Simulation summary

Crystal & Case & Theory & Remark & Result \\
\hline
non-crystalline In-Ga oxide of metal composition In:Ga = 2:1 & In atom (bonded to 6 O; 3.24 Å from the defect) at interstitial H (charge -1; as H on metal; nearest metals In at 1.8 Å, In at 2.2 Å, In at 2.5 Å, In at 3.0 Å and In at 3.2 Å) & HSE06 on r2SCAN geometries & such values missed their lab check, which had only other elements; a learned potential made the glass; usually not the lowest form at this charge; includes a lasting rearrangement of the glass; the sign means little, as η is near 1 & ¹¹⁵In NQCC (C_Q) 210 MHz \\
non-crystalline In–Ga–Zn oxide with [In]:[Ga]:[Zn] = 3:1:1 & In atom (bonded to 5 O; 2.69 Å from the defect) at interstitial H (charge -1; as H on metal; nearest metals In at 1.9 Å, In at 2.0 Å, In at 2.7 Å, Zn at 2.9 Å and In at 3.2 Å) & DFT (r2SCAN) & such values missed their lab check, which had only other elements; a learned potential made the glass; usually not the lowest form at this charge; includes a lasting rearrangement of the glass & ¹¹⁵In NQCC (C_Q) 216 MHz; electric-field-gradient (EFG) asymmetry η 0.71 \\
amorphous In-Ga-Zn oxide (In:Ga:Zn = 2:1:2) & In atom (bonded to 5 O and 1 H; to 5 O without the defect; 2.11 Å from the defect) at an O vacancy holding one H (charge -1; as H on metal; the missing O was bonded to 3 In and 1 Ga; nearest metals Ga at 1.6 Å, In at 2.2 Å, In at 2.4 Å, In at 2.5 Å and Ga at 3.4 Å) & HSE06 on r2SCAN geometries & such values missed their lab check, which had only other elements; a learned potential made the glass; it may ionize in a larger cell; metals trap two of the electrons, and in HSE06 such forms are almost never as stable as charge +1; includes a lasting rearrangement of the glass & ¹¹⁵In NQCC (C_Q) -247 MHz \\
amorphous In2O3 & In atom (bonded to 6 O; 3.77 Å from the defect) at an O vacancy (charge +2; the missing O was bonded to 4 In; nearest metals In at 2.2 Å, In at 2.5 Å, In at 2.9 Å, In at 3.0 Å and In at 3.6 Å) & LAK on r2SCAN geometries & such values missed their lab check, which had only other elements; a learned potential made the glass & ¹¹⁵In NQCC (C_Q) 142 MHz \\
non-crystalline In–Ga–Zn oxide with [In]:[Ga]:[Zn] = 2:1:1 & In atom (bonded to 5 O and 1 H; to 6 O without the defect; 2.08 Å from the defect) at an O vacancy holding one H (charge +1; as H on metal; the missing O was bonded to 3 In and 1 Zn; nearest metals Zn at 1.9 Å, In at 2.2 Å, In at 2.4 Å, In at 2.6 Å and In at 3.5 Å) & LAK on r2SCAN geometries & such values missed their lab check, which had only other elements; a learned potential made the glass & ¹¹⁵In NQCC (C_Q) -230 MHz \\
non-crystalline In-Zn oxide of metal composition In:Zn = 1:1 & In atom (bonded to 5 O at 2.06 to 2.21 Å), defect-free, quenched sample 4 & LAK on r2SCAN geometries & such values missed their lab check, which had only other elements; a learned potential made the glass & ¹¹⁵In NQCC (C_Q) 200 MHz \\
non-crystalline In-Zn oxide of metal composition In:Zn = 2:1 & In atom (with a share of the trapped electrons; neighbours O at 2.20, 2.21, 2.27, 2.30 and 2.32 Å; nearest metal Zn at 2.91 Å; 2.67 Å from the defect) at interstitial H (charge -1; as a hydroxyl; nearest metals Zn at 2.3 Å, Zn at 2.5 Å, In at 2.7 Å, In at 2.9 Å and In at 2.9 Å) & HSE06 on r2SCAN geometries & such values missed their lab check, which had only other elements; a learned potential made the glass; it may ionize in a larger cell; metals trap two of the electrons, and in HSE06 such forms are almost never as stable as charge +1; includes a lasting rearrangement of the glass & ¹¹⁵In NQCC (C_Q) 158 MHz; electric-field-gradient (EFG) asymmetry η 0.52 \\
non-crystalline In–Ga–Zn oxide with [In]:[Ga]:[Zn] = 1:2:1 & In atom (bonded to 6 O at 2.11 to 2.29 Å), defect-free, quenched sample 2 & DFT (r2SCAN) & such values missed their lab check, which had only other elements; a learned potential made the glass & ¹¹⁵In NQCC (C_Q) 190 MHz; electric-field-gradient (EFG) asymmetry η 0.60 \\